DFT results

Calculations on AgAlSSnTe3 in No. 1 with r2SCAN meta-GGA yield a cell volume per atom of 31.6 Å³/atom. With rigid-ion Morse (force field), we obtain for Mg2GeO4 in Fd-3m (+3% uniaxial strain along [001], other dimensions held) a strain energy of 6.891 meV/atom and a uniaxial tensile stress (negative in compression) of 6.771 GPa. With PET-MAD-S 1.6 (machine-learned potential), we obtain for V2GaC in R-3m an enthalpy of formation of -0.57 eV atom⁻¹. With OFR2, we obtain for Al2Co in No. 225 a cell volume per atom of 14.6 Å³/atom. With GGA-PBEsol, we obtain for MgSe2Te2Zn3 in No. 38 (remark: doubtful) a static dielectric constant of 10.4. Calculations on Sr2ZnCd3Sn2Si2 in C2 with HISS yield a computed bandgap of 0.00 eV. Calculations on HfS2Se2Zr in No. 8 (under uniaxial strain of +3% in the [010] direction) with MN12-SX yield a computed Eg (direct) of 1.674 eV. Calculations on NbO2 in No. 160 with PBEsol+DMFT yield a maximum long-time d-shell magnetic moment in the paramagnetic phase of 0.308 Bohr magnetons, a max. d-shell μ_inst of 1.491 Bohr magnetons and a ratio of the quasiparticle effective mass to the band mass of 1.289. With DFT-LDA, we obtain for Nb2CSi in Pmn21 a DOS within ~0.2 eV of EF of 0.366 states/eV per atom. Calculations on AgAuI2 in No. 194 with r2SCAN meta-GGA yield a mass density of 6.396 g/cm³, a mean nearest-neighbour distance of 2.683 Å, a length of lattice vector a of 4.489 Å, a cell length c of 16.62 Å and a mean distance d_avg of the 6 nearest atoms from the Ag site of 3.042 Å. Calculations on AgAlSn in No. 216 with GGA-PBEsol (remark: doubtful: two programs disagree under PBEsol) yield an electron-phonon coupling strength λ of 0.632. With MACE-MPA-0 (machine-learned potential), we obtain for thortveitite-type In2Ge2O7 in C2/m (+1.2% shear strain between [100] and [010]) a lowest zone-centre optic mode frequency (negative when imaginary) of -35.40 cm^-1.